Simulation summary

- vanadium molybdenum carbide V3MoC4 [P63/mmc]: r2SCAN calculated density 6.58 g/cm^3, atomization energy per atom 6.70 eV atom⁻¹, DOS at EF 0.471 per eV per atom
- Cr2Cu5Ga3 [Pmm2]: r2SCAN mean atomic volume 12.9 Å³/atom